DFT results

an O vacancy with added H near the interface of amorphous HfO2 on amorphous In3GaZn2O8, 1.2 Å into the amorphous In3GaZn2O8 from interface 1; TASK (remark: one site in one model; the glass itself may hold the carrier; the passivant doesn't stay bonded at the defect; the same calculation in HSE06 missed its lab check); transition level above valence band of amorphous In3GaZn2O8 (+2/+1) 0.68 eV
O-vacancy defect near the interface of an amorphous Al2O3 film on amorphous In3GaZn2O8, a-In3GaZn2O8 side, 1.1 Å from interface 1, local coordination 1 Ga + 1 In + 1 Zn; HSE06 (remark: one site in one model; one charge is only metastable; the glass itself may hold the carrier; includes a wider rearrangement of the stack; not converged with the cell's size; a lower structure may be missing; this method missed its lab check); transition level above valence band of amorphous In3GaZn2O8 (+2/+1) 3.16 eV; transition level below conduction band of amorphous In3GaZn2O8 (+2/+1) -0.89 eV; transition level above valence band of amorphous Al2O3 (+2/+1) 2.99 eV; transition level below conduction band of amorphous Al2O3 (+2/+1) 2.45 eV; transition level above valence band of amorphous In3GaZn2O8 (+2/0) 3.00 eV; transition level below conduction band of amorphous In3GaZn2O8 (+2/0) -0.74 eV